{"formula": "HgCd3As2I3", "sg": "Pa-3", "xc": "hybrid DFT (HSE06)", "magnetic moment [μB per atom]": 0.00}